Simulation summary

## rhombohedral Cs₂B₁₂I₁₂ (R3̄, #148)
r2SCAN+rVV10 results
average volume per atom: 30.1 Å^3/atom

## Sr2Ir3AuSn4 (P-4m2)
DFT (r2SCAN) results
average volume per atom: 23.0 Å^3/atom